RuCuAl2 in R3m was studied in PET-OMat-S (machine-learned potential), where its lowest zone-center optical phonon frequency (negative if imaginary) equals 101.9 cm^-1.

Within PBEsol, Na2CaMgAs2 in P-4m2 is found to have a lowest zone-center optical phonon frequency (negative if imaginary) of 30.77 cm^-1.